Relaxed structures from a DFT study of interstitial O near the interface of SiO2 on 4H-SiC(1-100)

They can include metastable forms and reference structures, such as a clean host or a free molecule. Learned potentials proposed many of the starting structures, and made any amorphous part.

A periodic cell (C80H4O70Si112), relaxed in r2SCAN:
266
Lattice="12.3112 0 0 0 10.0772 0 -0.1149 0.7693 25.09" pbc="T T T"
O 6.528 9.509 0.019
Si 4.542 5.322 0.15
C 4.629 7.267 0.14
Si 7.633 5.171 0.187
C 7.763 7.066 0.234
C 1.505 7.206 0.232
H 3.035 10.06 0.171
Si 10.755 5.162 0.346
Si 1.488 5.317 0.306
C 10.747 7.056 0.369
C 6.08 4.576 1.044
Si 6.105 2.676 1.093
Si 3.036 2.806 1.11
C 9.162 4.552 1.129
Si 6.164 7.701 1.148
Si 3.072 7.784 1.123
C 9.157 9.685 1.093
Si 9.195 2.711 1.223
Si 12.304 2.673 1.154
C -0.002 4.557 1.169
C 3.049 4.704 1.171
Si 9.211 7.778 1.187
Si 12.289 7.778 1.173
C 3.036 9.651 1.192
C 12.231 9.657 1.177
C 6.161 9.538 1.412
Si 1.493 0.214 2.034
Si 4.562 0.213 2.05
C 1.537 2.108 2.025
C 4.559 2.107 1.98
C 7.637 2.084 2.048
Si 7.699 0.191 2.141
Si 10.707 0.201 2.056
C 10.75 2.094 2.063
Si 6.115 5.182 2.895
Si 9.186 5.221 2.912
Si 12.29 5.214 2.944
Si 3.054 5.259 2.941
C 3.063 7.149 2.916
C 6.148 7.05 2.92
C 9.211 7.123 2.944
C 12.292 7.115 2.936
Si 1.52 2.716 3.812
Si 4.576 2.705 3.79
Si 7.659 2.701 3.822
Si 10.747 2.71 3.829
C 1.518 4.606 3.837
C 4.582 4.587 3.809
C 7.659 4.581 3.805
C 10.734 4.6 3.813
Si 4.608 7.741 3.8
Si 7.67 7.725 3.828
Si 10.751 7.742 3.829
Si 1.519 7.755 3.819
C 1.504 9.644 3.814
C 4.599 9.638 3.823
C 10.733 9.631 3.829
C 7.693 9.62 3.885
Si 3.048 0.184 4.706
Si 6.133 0.186 4.718
Si 12.28 0.192 4.709
C 3.049 2.079 4.694
C 6.118 2.079 4.687
C 9.208 2.078 4.714
C 12.287 2.089 4.705
Si 9.22 0.181 4.751
Si 1.51 5.231 5.614
Si 4.59 5.223 5.586
Si 7.665 5.222 5.589
Si 10.741 5.23 5.594
C 1.515 7.126 5.605
C 4.597 7.121 5.586
C 7.676 7.114 5.603
C 10.75 7.122 5.606
Si 3.046 2.706 6.47
Si 6.128 2.703 6.458
Si 9.213 2.707 6.49
Si 12.279 2.711 6.482
C 3.053 4.596 6.496
C 6.124 4.59 6.466
C 9.211 4.596 6.484
C 12.272 4.601 6.496
Si -0.028 7.747 6.5
Si 3.059 7.743 6.489
Si 6.137 7.742 6.48
Si 9.215 7.744 6.498
C -0.03 9.635 6.49
C 3.046 9.632 6.485
C 6.135 9.631 6.488
C 9.225 9.632 6.517
C 4.591 2.078 7.328
C 1.499 2.082 7.358
C 7.667 2.08 7.354
C 10.754 2.091 7.397
Si 1.506 10.265 7.376
Si 4.591 10.26 7.359
Si 7.677 10.263 7.377
Si 10.758 10.269 7.403
Si 6.125 5.224 8.237
Si 3.055 5.224 8.284
Si 9.212 5.23 8.266
Si 12.264 5.229 8.282
C -0.035 7.123 8.288
C 3.062 7.119 8.276
C 6.146 7.117 8.251
C 9.216 7.122 8.274
Si 1.489 2.7 9.13
Si 4.595 2.706 9.083
Si 7.666 2.709 9.125
C 7.659 4.596 9.101
Si 4.623 7.733 9.148
C 4.598 9.617 9.127
Si 10.754 2.716 9.189
C 1.491 4.59 9.153
C 4.61 4.595 9.17
C 10.731 4.608 9.214
Si 1.514 7.746 9.158
Si 7.678 7.749 9.157
Si 10.735 7.751 9.19
C 1.502 9.633 9.158
C 7.683 9.634 9.151
C 10.761 9.64 9.182
C 3.054 2.05 9.918
C 6.112 2.072 9.963
C 9.199 2.082 10.025
Si 3.061 10.229 10.012
Si 6.131 10.265 10
C -0.012 2.101 10.113
Si -0.02 10.274 10.091
Si 9.22 10.275 10.053
Si 7.649 5.237 10.849
Si 1.485 5.238 10.922
C 1.519 7.129 10.937
C 4.665 7.115 10.936
C 7.683 7.135 10.943
Si 4.649 5.222 10.986
Si 10.721 5.26 11.023
C 10.715 7.153 11
Si 3.038 2.702 11.616
Si 6.069 2.678 11.717
Si 9.212 2.688 11.799
C 3.035 4.59 11.75
C 9.124 4.564 11.779
Si 3.111 7.7 11.781
Si -0.028 7.767 11.817
Si 6.175 7.803 11.838
C 3.075 9.571 11.798
C 6.14 9.677 11.768
C 9.223 9.696 11.844
Si -0.013 2.757 11.933
C 6.209 4.551 11.862
C -0.043 4.653 11.933
Si 9.178 7.819 11.883
C -0.017 9.629 11.889
C 4.517 2.092 12.596
C 7.606 2.118 12.636
C 1.614 2.051 12.654
C 10.736 2.09 12.722
Si 1.57 10.224 12.694
Si 4.593 10.278 12.658
Si 7.65 10.33 12.679
Si 10.763 10.295 12.798
O 8.7 4.947 13.151
O 3.28 6.929 13.238
O 12.243 7.109 13.321
Si 7.157 4.451 13.527
Si 2.989 5.337 13.458
O 6.384 7.497 13.468
O 8.975 7.564 13.517
Si 0.081 5.51 13.621
H 10.666 2.483 13.746
O 7.31 2.838 13.89
O 2.125 2.523 13.955
Si 3.769 2.777 14.13
H 4.626 9.821 14.063
O 1.562 5.247 14.202
O 1.724 9.718 14.225
O 7.611 9.723 14.196
O 4.007 4.405 14.33
Si 7.656 8.093 14.344
O 10.823 9.831 14.371
O 11.375 5.094 14.803
O 6.652 5.128 14.87
O 4.205 2.082 15.496
Si 1.76 9.004 15.671
O 2.794 7.747 15.751
O 7.649 7.817 15.938
Si 11.188 9.416 15.9
O 0.236 8.524 15.97
Si 11.329 4.693 16.37
Si 6.112 5.171 16.389
O 11.014 3.106 16.461
O 5.081 6.423 16.457
O 9.955 8.68 16.609
O 11.517 0.624 16.806
Si 3.993 7.538 16.837
O 2.28 10.109 16.752
Si 4.197 2.85 16.923
O 5.487 3.795 16.966
O 2.954 3.873 17.088
O 0.447 4.944 17.13
O 10.122 5.468 17.096
O 4.626 9.041 17.098
Si 8.504 8.362 17.246
O 7.422 5.278 17.282
Si 11.698 2.045 17.475
O 0.937 2.438 17.713
Si 3.586 10.163 17.725
Si 1.531 3.944 17.831
O 4.169 1.586 17.943
Si 8.8 5.548 18.026
O 7.777 9.655 17.96
O 3.268 7.111 18.227
O 8.673 7.158 18.356
O 11.035 2.157 18.937
O 8.899 4.384 19.17
O 3.181 9.606 19.194
O 1.804 4.36 19.367
Si 8.023 10.221 19.497
Si 3.332 8.029 19.565
O 9.596 9.806 19.617
O 7.895 1.804 19.785
O 4.808 7.798 20.173
Si 8.569 3.262 20.329
O 11.681 8.167 20.37
Si 11.289 2.174 20.539
O 2.077 7.616 20.467
O 7.016 9.333 20.467
Si 10.666 9.392 20.754
Si 1.208 4.359 20.869
O 11.541 0.654 21.049
O 0.212 3.093 21.017
O 9.916 2.808 21.111
O 0.385 5.751 21.072
Si 0.609 7.359 21.081
Si 6.121 8.082 21.067
O 6.938 6.682 21.219
O 7.785 4.19 21.449
O 2.447 4.17 21.931
O 9.653 9.011 21.949
Si 7.798 5.666 22.162
O 9.225 6.463 22.37
O 0.645 7.925 22.582
O 5.544 8.346 22.551
Si 9.354 7.933 23.083
O 2.966 9.019 23.116
O 4.944 10.701 23.272
O 7.793 1.212 23.385
Si 2.748 4.536 23.479
Si 1.437 8.825 23.643
Si 4.529 9.072 23.554
O 4.098 5.451 23.735
O 7.3 5.485 23.709
O 0.794 10.337 23.682
O 10.525 0.926 23.846
O 1.46 5.442 23.897
O 7.988 8.305 23.939
Si 6.252 1.317 23.959
H 10.699 5.514 24.026
O 10.647 8.158 24.043
Si 11.999 1.067 24.55
Si 9.064 1.284 24.464
O 2.872 3.286 24.552
O 5.973 2.754 24.664
O -0.074 2.685 24.762
O 9.088 2.883 24.798

A periodic cell (C80H4O70Si112), relaxed in r2SCAN:
266
Lattice="12.3112 0 0 0 10.0772 0 -0.1149 0.7693 25.09" pbc="T T T"
Si 7.633 5.17 0.187
Si 4.537 5.317 0.152
C 7.765 7.071 0.235
C 1.523 7.208 0.237
C 4.627 7.225 0.166
H 3.047 10.056 0.199
Si 10.76 5.155 0.342
Si 1.496 5.314 0.304
C 10.758 7.048 0.36
C 6.08 4.577 1.048
Si 6.108 2.685 1.078
Si 3.035 2.793 1.109
C 9.163 4.551 1.126
Si 3.088 7.764 1.136
C 9.166 9.672 1.086
Si -0.004 2.672 1.157
Si 9.198 2.71 1.218
C 0.001 4.555 1.169
C 3.047 4.687 1.175
Si 6.15 7.65 1.159
Si 9.221 7.766 1.183
Si 12.3 7.773 1.169
C 3.039 9.636 1.215
C 12.233 9.653 1.18
C 6.095 9.509 1.329
Si 1.492 0.204 2.043
C 1.536 2.097 2.028
C 4.568 2.089 1.971
C 7.632 2.075 2.027
Si 4.549 0.193 2.092
Si 7.667 0.18 2.051
Si 10.709 0.197 2.058
C 10.749 2.09 2.064
Si 3.051 5.249 2.942
Si 6.112 5.175 2.894
Si 9.186 5.215 2.91
Si 12.289 5.209 2.943
C 6.148 7.049 2.931
C 3.06 7.137 2.93
C 9.212 7.116 2.941
C 12.292 7.11 2.934
Si 1.516 2.71 3.813
Si 4.576 2.698 3.785
Si 7.653 2.69 3.808
Si 10.744 2.705 3.828
C 1.515 4.598 3.839
C 4.581 4.579 3.809
C 7.657 4.572 3.799
C 10.733 4.594 3.811
Si 1.516 7.747 3.824
Si 4.599 7.732 3.812
Si 7.668 7.721 3.821
Si 10.751 7.735 3.827
C 1.495 9.636 3.822
C 7.659 9.615 3.822
C 10.724 9.624 3.824
C 4.58 9.628 3.85
Si 3.033 0.179 4.72
Si 6.124 0.18 4.711
Si 9.198 0.176 4.719
Si 12.271 0.185 4.711
C 3.047 2.073 4.693
C 6.116 2.071 4.681
C 9.2 2.071 4.704
C 12.282 2.083 4.705
Si 1.506 5.226 5.614
Si 4.587 5.216 5.587
Si 7.662 5.216 5.583
Si 10.739 5.225 5.592
C 1.51 7.12 5.61
C 4.593 7.112 5.593
C 7.674 7.111 5.596
C 10.747 7.117 5.603
Si 3.043 2.702 6.468
Si 6.125 2.698 6.454
Si 9.207 2.701 6.484
Si 12.275 2.706 6.481
C 3.05 4.591 6.497
C 6.122 4.585 6.464
C 9.207 4.591 6.479
C 12.268 4.595 6.496
Si 3.054 7.737 6.493
Si 6.135 7.737 6.479
Si 9.21 7.74 6.492
Si 12.278 7.742 6.501
C 3.038 9.626 6.493
C 6.133 9.626 6.482
C 9.209 9.628 6.494
C 12.273 9.63 6.49
C 4.588 2.074 7.325
C 1.495 2.078 7.357
C 7.663 2.076 7.351
C 10.747 2.086 7.392
Si 1.498 10.26 7.379
Si 4.587 10.255 7.357
Si 7.671 10.259 7.372
Si 10.746 10.264 7.392
Si 6.122 5.221 8.235
C 6.145 7.113 8.25
Si 3.052 5.22 8.285
Si 9.209 5.226 8.262
Si 12.261 5.225 8.281
C 3.059 7.114 8.278
C 9.212 7.12 8.27
C 12.272 7.119 8.289
Si 1.486 2.697 9.128
Si 4.593 2.703 9.081
Si 7.663 2.706 9.121
C 7.656 4.593 9.097
Si 4.621 7.73 9.148
C 4.595 9.614 9.125
C 7.68 9.632 9.146
Si 10.75 2.713 9.185
C 1.487 4.587 9.152
C 4.608 4.592 9.169
C 10.728 4.604 9.21
Si 1.51 7.742 9.159
Si 7.676 7.746 9.156
Si 10.73 7.748 9.187
C 1.496 9.629 9.159
C 10.754 9.637 9.175
C 3.051 2.048 9.915
C 6.109 2.069 9.96
C 9.195 2.078 10.021
Si 3.058 10.227 10.01
Si 6.128 10.262 9.998
Si 9.216 10.272 10.05
C -0.017 2.098 10.11
Si -0.027 10.271 10.088
Si 7.648 5.235 10.845
Si 1.482 5.236 10.921
C 1.517 7.128 10.938
C 4.664 7.114 10.937
C 7.681 7.133 10.942
Si 4.648 5.22 10.985
Si 10.719 5.258 11.019
C 10.711 7.151 10.998
Si 3.035 2.701 11.614
Si 6.067 2.678 11.714
C 3.033 4.59 11.748
Si 9.21 2.687 11.794
C 9.123 4.562 11.773
Si 3.108 7.7 11.781
Si -0.031 7.766 11.816
Si 6.175 7.803 11.839
C 3.073 9.57 11.796
C 6.138 9.676 11.766
C 9.221 9.695 11.842
Si -0.016 2.756 11.93
C 6.208 4.551 11.859
C -0.046 4.651 11.931
Si 9.176 7.817 11.883
C -0.021 9.629 11.887
C 4.516 2.092 12.593
C 7.604 2.118 12.631
C 1.612 2.05 12.653
C 10.733 2.09 12.719
Si 1.568 10.222 12.693
Si 4.591 10.278 12.656
Si 7.649 10.331 12.676
Si 10.761 10.294 12.799
O 8.702 4.947 13.145
O 3.276 6.933 13.24
O 12.238 7.109 13.319
Si 7.16 4.451 13.523
Si 2.987 5.339 13.456
O 6.385 7.501 13.47
O 8.974 7.567 13.518
Si 0.077 5.51 13.618
H 10.662 2.484 13.743
O 7.312 2.838 13.886
O 2.124 2.524 13.953
Si 3.768 2.781 14.127
H 4.624 9.822 14.061
O 1.559 5.247 14.199
O 1.726 9.71 14.221
O 7.61 9.728 14.194
O 4.008 4.41 14.325
Si 7.657 8.099 14.347
O 10.824 9.836 14.374
O 11.372 5.095 14.8
O 6.666 5.132 14.866
O 4.206 2.096 15.497
Si 1.764 9.015 15.677
O 2.793 7.755 15.778
O 7.656 7.834 15.944
Si 11.191 9.432 15.906
O 0.239 8.539 15.978
Si 11.328 4.706 16.371
Si 6.12 5.19 16.382
O 5.1 6.45 16.428
O 11.01 3.121 16.472
O 9.958 8.701 16.619
O 2.287 10.134 16.741
O 11.524 0.643 16.805
Si 4.02 7.563 16.838
Si 4.196 2.874 16.92
O 5.484 3.821 16.96
O 2.951 3.894 17.087
O 0.447 4.962 17.127
O 10.122 5.488 17.09
O 4.64 9.074 17.078
O 7.424 5.295 17.282
Si 8.507 8.379 17.255
Si 11.699 2.06 17.483
O 0.936 2.459 17.724
Si 3.596 10.189 17.712
Si 1.53 3.965 17.834
O 4.173 1.613 17.94
Si 8.803 5.565 18.025
O 7.782 9.667 17.979
O 3.355 7.127 18.253
O 8.678 7.173 18.361
O 11.035 2.167 18.945
O 8.906 4.401 19.168
O 3.192 9.631 19.178
O 1.8 4.392 19.368
Si 8.034 10.236 19.515
Si 3.364 8.065 19.578
O 9.61 9.822 19.63
O 7.906 1.822 19.793
Si 8.572 3.283 20.328
O 4.805 7.874 20.263
O 2.085 7.636 20.432
O 11.695 8.191 20.425
Si 11.29 2.199 20.547
O 7.04 9.359 20.501
Si 10.674 9.418 20.777
Si 1.215 4.383 20.875
O 0.208 3.126 21.016
O 11.543 0.683 21.069
O 9.916 2.833 21.118
O 0.409 5.782 21.102
Si 0.645 7.388 21.101
Si 6.134 8.133 21.138
O 6.931 6.713 21.241
O 7.781 4.21 21.445
O 2.455 4.169 21.93
O 9.651 9.038 21.966
Si 7.796 5.686 22.162
O 9.228 6.477 22.366
O 0.768 7.964 22.591
O 5.613 8.377 22.648
O 5.064 0.741 22.922
Si 9.368 7.941 23.085
O 3.057 9.181 23.224
O 7.78 1.138 23.515
Si 2.753 4.524 23.48
Si 4.648 9.227 23.622
O 4.104 5.431 23.742
O 7.31 5.491 23.71
Si 1.519 8.877 23.67
O 0.818 10.362 23.694
O 10.541 0.917 23.85
Si 6.205 1.404 23.858
O 1.464 5.43 23.9
H 10.699 5.501 24.024
O 10.674 8.143 24.032
O 8.012 8.321 23.953
Si 9.095 1.274 24.495
Si 12.013 1.071 24.556
O 6.015 2.824 24.622
O 2.872 3.27 24.552
O -0.074 2.689 24.765
O 9.116 2.878 24.795
O 5.801 10.344 24.98

A periodic cell (C80H4O70Si112, charge +1, net moment 1 μB), relaxed in r2SCAN:
266
Lattice="12.3112 0 0 0 10.0772 0 -0.1149 0.7693 25.09" pbc="T T T"
O 6.548 9.503 0.017
Si 4.542 5.316 0.143
C 4.644 7.263 0.136
Si 7.631 5.148 0.168
C 7.793 7.049 0.192
C 1.504 7.206 0.229
H 3.039 10.06 0.166
Si 10.75 5.141 0.333
Si 1.491 5.315 0.3
C 10.741 7.039 0.343
C 6.082 4.575 1.04
Si -0.005 2.672 1.15
Si 6.105 2.671 1.091
Si 3.038 2.807 1.104
C 9.161 4.549 1.126
Si 3.074 7.787 1.128
C 9.163 9.69 1.091
Si 9.194 2.705 1.223
C -0.002 4.56 1.164
C 3.051 4.705 1.169
Si 6.161 7.708 1.168
Si 9.21 7.806 1.209
Si 12.296 7.791 1.18
C 3.042 9.652 1.187
C 12.233 9.662 1.173
C 6.168 9.54 1.407
Si 1.498 0.217 2.035
Si 4.565 0.217 2.049
C 1.538 2.11 2.022
C 4.561 2.108 1.978
C 7.638 2.084 2.049
Si 7.7 0.197 2.147
Si 10.713 0.208 2.061
C 10.752 2.098 2.062
Si 6.117 5.179 2.894
Si 9.185 5.22 2.91
Si 12.289 5.215 2.942
Si 3.055 5.26 2.939
C 6.153 7.05 2.921
C 9.21 7.124 2.937
C 12.288 7.117 2.93
C 3.065 7.15 2.914
Si 1.521 2.719 3.812
Si 4.577 2.707 3.79
Si 7.66 2.702 3.825
Si 10.748 2.713 3.831
C 1.518 4.609 3.833
C 4.583 4.589 3.807
C 7.661 4.583 3.804
C 10.734 4.603 3.81
Si 4.605 7.746 3.806
Si 7.668 7.732 3.841
Si 10.754 7.749 3.838
Si 1.521 7.759 3.822
C 1.505 9.646 3.811
C 4.602 9.64 3.82
C 10.734 9.634 3.828
C 7.696 9.623 3.885
Si 3.049 0.188 4.709
Si 6.133 0.191 4.723
Si 12.283 0.196 4.714
C 3.05 2.082 4.693
C 6.119 2.082 4.687
C 9.21 2.081 4.714
C 12.288 2.092 4.704
Si 9.222 0.186 4.757
Si 1.51 5.234 5.614
Si 4.591 5.226 5.588
Si 7.666 5.223 5.593
Si 10.741 5.232 5.596
C 1.515 7.129 5.602
C 4.598 7.123 5.585
C 7.679 7.116 5.605
C 10.75 7.124 5.605
Si -0.031 2.714 6.485
Si 3.047 2.709 6.472
Si 6.128 2.706 6.462
Si 9.214 2.71 6.495
C 3.054 4.599 6.494
C 6.124 4.593 6.466
C 9.211 4.599 6.485
C 12.273 4.603 6.495
Si 3.059 7.746 6.492
Si 6.137 7.746 6.486
Si 9.216 7.748 6.505
Si -0.027 7.75 6.504
C -0.029 9.638 6.49
C 3.048 9.634 6.484
C 6.136 9.633 6.489
C 9.226 9.635 6.518
C 4.592 2.081 7.329
C 1.5 2.085 7.358
C 7.669 2.083 7.355
C 10.755 2.093 7.398
Si 1.507 10.268 7.38
Si 4.591 10.263 7.364
Si 7.678 10.267 7.383
Si 10.759 10.272 7.408
Si 6.125 5.227 8.24
Si 3.055 5.227 8.287
Si 9.213 5.232 8.27
Si 12.265 5.232 8.285
C -0.035 7.125 8.288
C 3.062 7.121 8.274
C 6.148 7.119 8.251
C 9.216 7.125 8.276
Si 1.49 2.703 9.133
Si 4.595 2.709 9.086
Si 7.667 2.711 9.128
C 7.659 4.599 9.103
C 4.599 9.62 9.128
Si 10.756 2.719 9.192
C 1.492 4.593 9.153
C 4.61 4.597 9.171
C 10.732 4.609 9.215
Si 1.515 7.748 9.162
Si 4.623 7.736 9.152
Si 7.679 7.752 9.162
Si 10.735 7.753 9.194
C 1.503 9.635 9.158
C 7.684 9.637 9.152
C 10.763 9.642 9.184
C 3.055 2.052 9.92
C 6.113 2.074 9.965
C 9.2 2.084 10.027
Si 3.062 10.231 10.017
Si 6.131 10.267 10.005
C -0.011 2.102 10.114
Si -0.019 10.275 10.096
Si 9.221 10.277 10.058
Si 1.485 5.24 10.925
Si 7.649 5.24 10.853
C 1.52 7.131 10.938
C 4.666 7.118 10.936
C 7.683 7.137 10.944
Si 4.649 5.224 10.989
Si 10.723 5.262 11.026
C 10.715 7.154 11.001
Si 3.038 2.705 11.62
Si 6.067 2.681 11.72
Si 9.214 2.689 11.801
C 3.035 4.592 11.752
C 9.122 4.566 11.784
Si 3.111 7.702 11.785
Si -0.027 7.768 11.821
Si 6.176 7.805 11.841
C 3.076 9.573 11.8
C 6.14 9.679 11.771
C 9.224 9.697 11.846
Si -0.013 2.76 11.935
C 6.209 4.553 11.864
C -0.043 4.653 11.934
Si 9.178 7.82 11.886
C -0.017 9.63 11.89
C 4.518 2.094 12.599
C 7.605 2.119 12.643
C 1.615 2.051 12.66
C 10.737 2.09 12.725
Si 1.569 10.223 12.701
Si 4.593 10.28 12.664
Si 7.652 10.329 12.686
Si 10.764 10.294 12.804
O 8.701 4.946 13.154
O 3.281 6.931 13.239
O 12.243 7.109 13.322
Si 7.156 4.456 13.533
Si 2.99 5.339 13.463
O 6.384 7.493 13.467
O 8.975 7.562 13.516
Si 0.08 5.511 13.625
H 10.668 2.483 13.75
O 7.316 2.839 13.889
O 2.124 2.524 13.957
Si 3.769 2.778 14.137
H 4.627 9.821 14.068
O 1.562 5.247 14.203
O 1.726 9.712 14.228
O 7.611 9.718 14.199
O 4.008 4.406 14.331
Si 7.655 8.088 14.347
O 10.823 9.829 14.373
O 11.371 5.091 14.8
O 6.649 5.126 14.875
O 4.205 2.079 15.499
Si 1.759 8.999 15.676
O 2.792 7.74 15.758
O 7.647 7.807 15.938
Si 11.187 9.412 15.903
O 0.234 8.519 15.97
Si 11.327 4.69 16.367
Si 6.109 5.167 16.397
O 11.012 3.102 16.457
O 5.077 6.417 16.466
O 9.953 8.674 16.607
O 11.514 0.619 16.81
Si 3.989 7.532 16.846
O 2.278 10.106 16.755
Si 4.196 2.845 16.929
O 5.487 3.789 16.97
O 2.954 3.87 17.09
O 0.447 4.942 17.123
O 10.121 5.466 17.092
O 4.622 9.034 17.11
Si 8.503 8.353 17.243
O 7.42 5.274 17.286
Si 11.696 2.043 17.472
O 0.934 2.437 17.716
Si 3.582 10.159 17.73
Si 1.529 3.942 17.827
O 4.167 1.582 17.948
Si 8.8 5.545 18.023
O 7.772 9.647 17.954
O 3.262 7.106 18.238
O 8.673 7.154 18.358
O 11.03 2.156 18.935
O 8.903 4.381 19.17
O 3.172 9.605 19.2
O 1.795 4.364 19.364
Si 8.02 10.217 19.483
Si 3.324 8.029 19.57
O 9.593 9.803 19.61
O 7.892 1.797 19.774
O 4.797 7.801 20.191
Si 8.568 3.25 20.314
O 11.68 8.162 20.366
Si 11.285 2.174 20.534
O 2.077 7.618 20.487
O 7.02 9.328 20.465
Si 10.671 9.393 20.735
Si 1.202 4.356 20.863
O 11.541 0.652 21.046
O 0.206 3.093 21.02
O 9.909 2.798 21.11
O 0.381 5.749 21.084
Si 0.604 7.355 21.082
Si 6.121 8.081 21.059
O 6.939 6.68 21.213
O 7.774 4.173 21.438
O 2.444 4.166 21.927
O 9.662 9.006 21.942
Si 7.787 5.645 22.14
O 9.22 6.443 22.362
O 0.62 7.928 22.59
O 5.572 8.347 22.559
Si 9.349 7.913 23.044
O 2.973 8.999 23.113
O 4.942 10.697 23.282
O 7.797 1.206 23.381
Si 2.748 4.533 23.468
Si 4.536 9.067 23.544
Si 1.44 8.824 23.633
O 4.098 5.45 23.731
O 7.297 5.471 23.694
O 0.805 10.338 23.683
O 10.531 0.923 23.844
O 1.463 5.444 23.894
O 8.002 8.3 23.946
Si 6.256 1.312 23.956
H 10.697 5.505 24.01
O 10.605 8.17 24.061
Si 12.006 1.072 24.541
Si 9.069 1.288 24.452
O 2.873 3.287 24.549
O 5.979 2.747 24.665
O -0.073 2.688 24.758
O 9.089 2.884 24.795
